Computed values

## TiW2Al5 (space group P4/mmm), +0.5% uniaxial strain along [110]
EAM (force field) results
energy relative to the unstrained cell: 0.141 meV/atom
uniaxial stress, positive in tension: 0.504 GPa

## orthorhombic perovskite BaTiO₃, [010]–[100] shear strain: +3%
DFT-PBEsol results
energy relative to the unstrained cell: 4.294 meV/atom
shear stress: 3.615 GPa

## double perovskite LiLa₂NbO₆, +1% strain along [001], no Poisson relaxation
DFT-PBEsol results
energy relative to the unstrained cell: 0.574 meV/atom
uniaxial stress, positive in tension: 1.865 GPa

## Al₂TeO₆ (space group P-31m), (11-20) plane strained biaxially by -1.5%
PET-OMAD-S (machine-learned potential) results
energy relative to the unstrained cell: 6.130 meV/atom
mean in-plane stress, positive in tension: -6.966 GPa

## PdPtB (space group P2/m), (001) plane strained biaxially by +1.5%
PET-OMat-S (machine-learned potential) results
energy relative to the unstrained cell: 2.764 meV/atom
mean in-plane stress, positive in tension: 2.122 GPa

## HfTaW₂C₄ (space group C2/m), (001) plane strained biaxially by +0.8%
PET-OMat-S (machine-learned potential) results
energy relative to the unstrained cell: 2.740 meV/atom
mean in-plane stress, positive in tension: 4.914 GPa

## hexagonal close-packed Al, [0001]–[11-20] shear strain: +5.4%
SevenNet-l3i5 (machine-learned potential) results
energy relative to the unstrained cell: 1.970 meV/atom
shear stress: 0.677 GPa

## ordered Cd₀.₈Hg₀.₂O (space group C2/m), (001) plane strained biaxially by +1.2%
DFT-PBEsol results
energy relative to the unstrained cell: 1.829 meV/atom
mean in-plane stress, positive in tension: 1.929 GPa

## Ge₃SeTe₂ (space group Pmmn), (100) plane strained biaxially by +1%
DFT-PBEsol results
energy relative to the unstrained cell: 1.370 meV/atom
mean in-plane stress, positive in tension: 1.022 GPa

## EuAg₂Si₂ (space group I4/mmm), (110) plane strained biaxially by -1.6%
PET-OMat-S (machine-learned potential) results
energy relative to the unstrained cell: 4.561 meV/atom
mean in-plane stress, positive in tension: -2.350 GPa

## stannite-type Cu₂ZnGeSe₄, ε_[110] = +2%, uniaxial
PET-OMAD-S (machine-learned potential) results
energy relative to the unstrained cell: 1.884 meV/atom
uniaxial stress, positive in tension: 1.442 GPa

## CsRbIrCl₄Br₂ (space group I-4m2), (001) plane strained biaxially by +3.6%
MACE-MPA-0 (machine-learned potential) results
energy relative to the unstrained cell: 4.322 meV/atom
mean in-plane stress, positive in tension: 0.550 GPa

## wurtzite ZnTe, +2% strain along [11-20], no Poisson relaxation
Stillinger-Weber (force field) results
energy relative to the unstrained cell: 2.874 meV/atom
uniaxial stress, positive in tension: 1.657 GPa

## B₇N₃P₃As (space group Imm2), +2.4% strain along [001], no Poisson relaxation
DFT (r2SCAN) results
energy relative to the unstrained cell: 7.271 meV/atom
uniaxial stress, positive in tension: 10.68 GPa

## TaNbAs2 (space group Imm2), -1.2% biaxial strain in the (001) plane
vdW-DF2 results
energy relative to the unstrained cell: 4.361 meV/atom
mean in-plane stress, positive in tension: -3.043 GPa

## Al₃B₄N₇ (space group R3m), ε_[11-20] = -0.5%, uniaxial
PET-MAD-S 1.6 (machine-learned potential) results
energy relative to the unstrained cell: 0.254 meV/atom
uniaxial stress, positive in tension: -2.121 GPa

## BaNiGa₂ (space group Cmcm), [001]–[010] shear strain: +1.12%
PET-OMat-S (machine-learned potential) results
energy relative to the unstrained cell: 0.212 meV/atom
shear stress: 0.251 GPa

## In8AlGaAs10 (space group Cm), +2% uniaxial strain along [010], other dimensions held
DFT (r2SCAN) results
energy relative to the unstrained cell: 3.602 meV/atom
uniaxial stress, positive in tension: 2.106 GPa

## ZnPbTi₄N₂ (space group P-6m2), +1.6% (0001) biaxial strain, out-of-plane dimension fixed
CHGNet 0.3.0 (machine-learned potential) results
energy relative to the unstrained cell: 6.718 meV/atom
mean in-plane stress, positive in tension: 4.385 GPa

## 36H-SiC (space group P3m1), [0001]–[11-20] shear strain: +6.75%
Vashishta (force field) results
energy relative to the unstrained cell: 17.55 meV/atom
shear stress: 7.889 GPa

## SnSb₂O₆ (space group C2/c), (001) plane strained biaxially by -2.4%
MACE-MPA-0 (machine-learned potential) results
energy relative to the unstrained cell: 8.756 meV/atom
mean in-plane stress, positive in tension: -4.445 GPa

## ordered ZnTe₀.₂₅S₀.₂₅Se₀.₅ (space group Cm), +2.4% strain along [010], no Poisson relaxation
PET-OMat-S (machine-learned potential) results
energy relative to the unstrained cell: 3.752 meV/atom
uniaxial stress, positive in tension: 2.050 GPa

## ordered In₀.₂₅Ga₀.₅Al₀.₂₅As (space group Pm), +1.5% strain along [100], no Poisson relaxation
PET-OMat-S (machine-learned potential) results
energy relative to the unstrained cell: 1.832 meV/atom
uniaxial stress, positive in tension: 1.552 GPa

## IrGa4Al (space group I4/mcm), -3.6% biaxial strain in the (001) plane
PET-MAD-S 1.6 (machine-learned potential) results
energy relative to the unstrained cell: 28.32 meV/atom
mean in-plane stress, positive in tension: -7.938 GPa

## CaK₂Se₂ (space group P-3m1), (10-10) plane strained biaxially by +0.8%
MS0 results
energy relative to the unstrained cell: 0.351 meV/atom
mean in-plane stress, positive in tension: 0.271 GPa

## Fe₃Cu₄ (space group R3), (10-10) plane strained biaxially by +4.5%
DFT-PBEsol results
remark: doubtful
energy relative to the unstrained cell: 38.72 meV/atom

## C16 Al₂Cu, (100) plane strained biaxially by -2.4%
SevenNet-0 (machine-learned potential) results
energy relative to the unstrained cell: 4.089 meV/atom
mean in-plane stress, positive in tension: -2.027 GPa

## GaBN2 (space group P3m1), +1% biaxial strain in the (0001) plane
MACE-MPA-0 (machine-learned potential) results
energy relative to the unstrained cell: 2.245 meV/atom
mean in-plane stress, positive in tension: 4.066 GPa

## BaCrS2 (space group P4/nmm), +3% biaxial strain in the (001) plane, other dimensions held
MACE-MPA-0 (machine-learned potential) results
energy relative to the unstrained cell: 18.13 meV/atom
mean in-plane stress, positive in tension: 3.670 GPa

## InGa₃Al₃As₇ (space group R3m), (0001) plane strained biaxially by -2.25%
PET-OMat-S+D3(BJ) (machine-learned potential) results
energy relative to the unstrained cell: 11.38 meV/atom
mean in-plane stress, positive in tension: -3.515 GPa

## γ-Si₃N₄ (space group Fd-3m), (111) plane strained biaxially by -1.5%
GFN1-xTB (tight binding) results
energy relative to the unstrained cell: 7.608 meV/atom
mean in-plane stress, positive in tension: -9.246 GPa

## CsRbBrI (space group P4/mmm), -3% uniaxial strain along [100]
PET-OMAD-S (machine-learned potential) results
energy relative to the unstrained cell: 1.247 meV/atom
uniaxial stress, positive in tension: -0.250 GPa